Computed values

Crystal; Case; Method; Remark; ¹⁷O quadrupole coupling C_Q (eQV_zz/h) [MHz]
InGaZnO4 quenched into the amorphous state at 270 K ps⁻¹; "O atom (bonded to 1 In, 1 Ga and 2 Zn; 2.82 Å from the defect) at an O vacancy (charge 0; the missing O was bonded to 2 In and 2 Zn; nearest metals Zn at 1.5 Å, Zn at 1.9 Å, In at 1.9 Å, In at 2.4 Å and Ga at 3.5 Å)"; HSE06 on r²SCAN geometries; "such values missed their lab check; a learned potential made the glass"; 3.49